Computed values

We ran revPBE on ZrNb2N3 (zirconium niobium nitride) [P4/mmm] and found that its DOS within ~0.4 eV of EF is 0.458 states/eV per atom.
When MoNbS3Se [P3m1] (under 1.5 GPa pressure) is calculated with LDA (VWN), the DOS within ~0.4 eV of EF is 0.363 states/eV per atom.
When Ti3O5 (titanium oxide) [C2/m] ((100) in-plane biaxial strain of +1%, no out-of-plane cell relaxation) is calculated with r²SCAN, the DOS within ~0.4 eV of EF is 0.403 states/eV per atom, the strain energy is 2.926 meV per atom and the mean biaxial stress (tension positive) is 4.688 GPa.
We ran WC on Ni9Al3C (nickel aluminum carbide) [P4/mmm] (remark: doubtful: the average over energy may be far from the value at the Fermi level itself, and can even change the other way) and found that its DOS within ~0.4 eV of EF is 0.638 states/eV per atom.
We ran r²SCAN on MoNbN2 (molybdenum niobium nitride) [P3m1] (under 10 GPa pressure) and found that its DOS within ~0.4 eV of EF is 0.377 states/eV per atom.
We ran rev-vdW-DF2 on Hf2S2SeTe [Cm] (+1.5% shear strain between [010] and [100]) and found that its DOS within ~0.4 eV of EF is 0.185 states/eV per atom, its strain energy is 0.252 meV per atom and its shear stress is 0.220 GPa.
We ran LDA on B3InN4 [C2/m] and found that its DOS within ~0.4 eV of EF is 0.119 states/eV per atom.
We ran GGA-PBEsol on VNbN2 (vanadium niobium nitride) [P321] (at the lattice parameters of TaNbN2) and found that its DOS within ~0.4 eV of EF is 0.307 states/eV per atom.